{"compound": "amorphous SiO2 after drying, with 1.4 free OH/nm² and exposed, strained Si centers", "system": "C atom (bonded to 2 H, C and Al; one of 3 alike) of intact adsorbed AlEt3, coverage 0.69 per nm²", "method": "r2SCAN ΔSCF on r2SCAN+rVV10 geometries", "remark": "not checked against measurements; one small patch, and a learned potential made the glass; the surface is metastable, as it has a lower form; at best metastable, as a reacted form is lower", "core-level C 1s binding-energy shift (relative to C bonded to 2 H, C and Al in gaseous AlEt3) [eV]": -1.13, "initial-state part of the C 1s shift (relative to C bonded to 2 H, C and Al in gaseous AlEt3) [eV]": -0.43, "final-state (screening) part of the C 1s shift (relative to C bonded to 2 H, C and Al in gaseous AlEt3) [eV]": -0.70}